First-principles data

According to DFT-PBEsol, Mg₄AuSn in I422, No. 97 has a volume of 22 Å³ per atom. According to r²SCAN-L, TiMo₂Pt₂Al₃ in P4mm, No. 99 has a volume of 15 Å³ per atom. According to optB88-vdW, ordered AgAlSe₀.₅S₁.₅ in C2, No. 5 has a volume of 22 Å³ per atom. According to PET-OMAD-S (machine-learned potential), ordered In₀.₅Ga₀.₅BN₂ in I4̄2m, No. 121 has a volume of 9 Å³ per atom.